* AlN, oxygen–vacancy complex (ON–VN): HSE06 (remark: O_N–v_N(+4) may not be converged) metastable transition level above valence band (+4/+3) 0.51 eV, metastable transition level below conduction band (+4/+3) 5.09 eV
* beta-Ga₂O₃ (C2/m), nitrogen–tin complex (NO–SnGa): PBE0 binding energy (positive if they attract) (N_O(+1) + Sn_Ga(+1) → N_O–Sn_Ga(+2)) -0.48 eV, binding energy (positive if they attract) (N_O(0) + Sn_Ga(+1) → N_O–Sn_Ga(+1)) -0.02 eV, binding energy (positive if they attract) (N_O(-1) + Sn_Ga(+1) → N_O–Sn_Ga(0)) 0.74 eV
* monoclinic CdZnTe₂ (Cm), hydrogen at an interstitial site (Hᵢ): r2SCAN+rVV10 with HSE06 band edges transition level above valence band (+1/-1) 0.91 eV, transition level below conduction band (+1/-1) 0.93 eV
* (10-10) hexagonal ErCuGe surface (P6₃mc), top layer a half layer of Er, then CuGe: r²SCAN surface energy 1.9 J/m²
* tetragonal Bi (I4/mmm): r2SCAN+rVV10 states at Fermi level with spin-orbit coupling 0.67 per eV per atom
* (101) tetragonal Y₅AgTe₄ surface (I4/m), top layer a half layer of Y, then Te and Y: r2SCAN+rVV10 surface energy 1.0 J/m²
* HgBeSe2 (I-42d), Co on Hg's site, in the growth that favours it most: r2SCAN with HSE06 band edges formation energy with Fermi level in mid gap 0.08 eV
* (20-1) monoclinic Li₄Ca₂MgSi₂N₆ surface (C2/m), top layer Li₂Si, then 2 N: r²SCAN empty surface states below conduction bottom 1.45 eV, tensile surface stress averaged over directions 1.4 N/m